## MoO2Cl2 on AlN(10-10) with each top-layer Al capped by one F and each top-layer N by one H, intact molecule, surface coverage 1.08 nm^-2
r2SCAN+rVV10 results
shortest bond from adsorbate Mo to surface F: 2.43 Å
shortest hydrogen bond (N-H···Cl, from the surface's H to the acceptor): 2.46 Å
largest change in Mo-Cl bond length on adsorption: 0.102 Å
largest change in Mo-O bond length on adsorption: -0.007 Å